| Formula | Space group | Functional | Remark | Energy of mixing from Au3Sn and Ag3Sn in the Cmcm structure [meV/atom] |
|---|---|---|---|---|
| Ag5AuSn2 | Amm2 | PBEsol | doubtful: the cell and its end members may not have kept one structure | -7.757 |